DFT results

Q: What does HSE give for an O vacancy in amorphous InGaZnO4 of low density (5.53 g/cm³) (168-atom sample no. 3, Fermi level at the conduction band minimum, against ½O2) (remark: a learned potential made the glass; not checked against measurements; corrected for the glass's own relaxation)?
A: The sum of the lowest formation energy and the long-range migration barrier, charge +2 is 3.71 eV.

Q: What does HISS give for V_O in a-In-Ga-Zn-O (In:Ga:Zn = 1:3:2) (average over samples, Fermi energy at the conduction band bottom, with respect to ½O₂) (remark: a learned potential made the glass; not checked against measurements)?
A: The sum of the lowest formation energy and the long-range migration barrier, charge +2 is 5.51 eV.

Task: estimate the HSE result for V_O in a-In-Ga-Zn-O (In:Ga:Zn = 1:2:1) (171-atom cell, configuration 5, Fermi energy at the conduction band edge, ½O₂ reference) (remark: a learned potential made the glass; not checked against measurements; corrected for the glass's own relaxation).
Answer: sum of the lowest formation energy and the long-range migration barrier, charge +2 4.47 eV

Task: estimate the DD-PBE0 result for hydrogen interstitial (H_i) in amorphous In-Zn oxide with In:Zn = 5:1 (174-atom cell, configuration 7, Fermi energy at the conduction band edge, ½H₂ reference) (remark: a learned potential made the glass; the activation energy is too high, to judge by measurements).
Answer: sum of the lowest formation energy and the long-range migration barrier, charge +1 0.02 eV

Q: What does HISS give for hydrogen interstitial (H_i) in amorphous In-Ga oxide with In:Ga = 1:2 (average over samples, Fermi energy at the conduction band bottom, with respect to ½H₂) (remark: a learned potential made the glass; the activation energy is too high, to judge by measurements)?
A: The sum of the lowest formation energy and the long-range migration barrier, charge +1 is 0.94 eV.

Q: What does HISS give for V_O in a-In-Ga-Zn-O (In:Ga:Zn = 10:1:1) (average over samples, Fermi energy at the conduction band bottom, with respect to ½O₂) (remark: a learned potential made the glass; not checked against measurements)?
A: The sum of the lowest formation energy and the long-range migration barrier, charge +2 is 3.42 eV.

Q: What does HSE give for interstitial H in amorphous In-Ga-Zn oxide (In:Ga:Zn = 5:1:6) (162-atom sample no. 5, Fermi level at the conduction band minimum, against ½H2) (remark: a learned potential made the glass; the activation energy is too high, to judge by measurements)?
A: The sum of the lowest formation energy and the long-range migration barrier, charge +1 is -0.02 eV.

Q: What does HISS give for interstitial H in amorphous Ga-Zn oxide (Ga:Zn = 1:5) (150-atom sample no. 6, Fermi level at the conduction band minimum, against ½H2) (remark: a learned potential made the glass; the activation energy is too high, to judge by measurements)?
A: The sum of the lowest formation energy and the long-range migration barrier, charge +1 is 0.82 eV.

Task: estimate the DD-PBE0 result for hydrogen interstitial (H_i) in amorphous In-Zn oxide with In:Zn = 1:1 (162-atom cell, configuration 2, Fermi energy at the conduction band edge, ½H₂ reference) (remark: a learned potential made the glass; the activation energy is too high, to judge by measurements).
Answer: sum of the lowest formation energy and the long-range migration barrier, charge +1 0.15 eV

Task: estimate the DD-PBE0 result for interstitial H in amorphous In2O3 (180-atom sample no. 3, Fermi level at the conduction band minimum, against ½H2) (remark: a learned potential made the glass; the activation energy is too high, to judge by measurements).
Answer: sum of the lowest formation energy and the long-range migration barrier, charge +1 -0.06 eV

Q: What does HISS give for V_O defect in amorphous Ga-Zn oxide, Ga/Zn = 1/1 (162-atom cell, configuration 2, Fermi energy at the conduction band edge, ½O₂ reference) (remark: a learned potential made the glass; not checked against measurements; corrected for the glass's own relaxation)?
A: The sum of the lowest formation energy and the long-range migration barrier, charge +2 is 5.69 eV.

Task: estimate the HSE result for an O vacancy in amorphous In-Ga-Zn oxide (In:Ga:Zn = 4:1:1) (174-atom sample no. 7, Fermi level at the conduction band minimum, against ½O2) (remark: a learned potential made the glass; not checked against measurements).
Answer: sum of the lowest formation energy and the long-range migration barrier, charge +2 3.06 eV

Task: estimate the HSE result for hydrogen interstitial defect in amorphous In-Ga-Zn oxide of metal composition In:Ga:Zn = 3:1:2 (168-atom cell, configuration 4, Fermi energy at the conduction band edge, ½H₂ reference) (remark: a learned potential made the glass; the activation energy is too high, to judge by measurements).
Answer: sum of the lowest formation energy and the long-range migration barrier, charge +1 -0.16 eV

Q: What does HISS give for V_O defect in amorphous In-Zn oxide, In/Zn = 2/1 (168-atom cell, configuration 2, Fermi energy at the conduction band edge, ½O₂ reference) (remark: a learned potential made the glass; not checked against measurements; the highest saddle's energy is only estimated)?
A: The sum of the lowest formation energy and the long-range migration barrier, charge +2 is 3.08 eV.

Task: estimate the HSE result for hydrogen interstitial defect in amorphous In-Ga-Zn oxide of metal composition In:Ga:Zn = 4:2:3 (168-atom cell, configuration 5, Fermi energy at the conduction band edge, ½H₂ reference) (remark: a learned potential made the glass; the activation energy is too high, to judge by measurements; the highest saddle's energy is only estimated).
Answer: sum of the lowest formation energy and the long-range migration barrier, charge +1 0.22 eV

Q: What does r²SCAN give for V_O defect in amorphous In-Zn oxide, In/Zn = 1/3 (153-atom cell, configuration 5, Fermi energy at the conduction band edge, ½O₂ reference) (remark: a learned potential made the glass; not checked against measurements)?
A: The sum of the lowest formation energy and the long-range migration barrier, charge +2 is 2.84 eV.

Task: estimate the HISS result for hydrogen interstitial defect in amorphous In-Ga-Zn oxide of metal composition In:Ga:Zn = 2:3:1 (174-atom cell, configuration 8, Fermi energy at the conduction band edge, ½H₂ reference) (remark: a learned potential made the glass; the activation energy is too high, to judge by measurements).
Answer: sum of the lowest formation energy and the long-range migration barrier, charge +1 0.88 eV

Task: estimate the HISS result for an O vacancy in amorphous In-Ga oxide (In:Ga = 2:1) (180-atom sample no. 3, Fermi level at the conduction band minimum, against ½O2) (remark: a learned potential made the glass; not checked against measurements).
Answer: sum of the lowest formation energy and the long-range migration barrier, charge +2 3.60 eV

Q: What does HSE give for hydrogen interstitial (H_i) in amorphous In-Ga oxide with In:Ga = 3:1 (180-atom cell, configuration 6, Fermi energy at the conduction band edge, ½H₂ reference) (remark: a learned potential made the glass; the activation energy is too high, to judge by measurements)?
A: The sum of the lowest formation energy and the long-range migration barrier, charge +1 is 0.02 eV.

Task: estimate the HSE result for V_O defect in amorphous Ga-Zn oxide, Ga/Zn = 2/1 (average over samples, Fermi energy at the conduction band bottom, with respect to ½O₂) (remark: a learned potential made the glass; not checked against measurements).
Answer: sum of the lowest formation energy and the long-range migration barrier, charge +2 4.99 eV

Task: estimate the HSE result for V_O defect in amorphous In-Ga oxide, In/Ga = 1/1 (180-atom cell, configuration 8, Fermi energy at the conduction band edge, ½O₂ reference) (remark: a learned potential made the glass; not checked against measurements).
Answer: sum of the lowest formation energy and the long-range migration barrier, charge +2 3.63 eV

Q: What does r²SCAN give for V_O in a-In-Ga-Zn-O (In:Ga:Zn = 1:3:6) (154-atom cell, configuration 5, Fermi energy at the conduction band edge, ½O₂ reference) (remark: a learned potential made the glass; not checked against measurements)?
A: The sum of the lowest formation energy and the long-range migration barrier, charge +2 is 3.83 eV.

Task: estimate the DD-PBE0 result for an O vacancy in amorphous Ga2O3 (180-atom sample no. 2, Fermi level at the conduction band minimum, against ½O2) (remark: a learned potential made the glass; not checked against measurements).
Answer: sum of the lowest formation energy and the long-range migration barrier, charge +2 6.38 eV

Q: What does HSE06 (relaxed in HSE06) give for hydrogen interstitial (H_i) in amorphous In-Ga oxide with In:Ga = 1:5 (180-atom cell, configuration 8, Fermi energy at the conduction band edge, ½H₂ reference) (remark: a learned potential made the glass; the activation energy is too high, to judge by measurements)?
A: The sum of the lowest formation energy and the long-range migration barrier, charge +1 is 0.83 eV.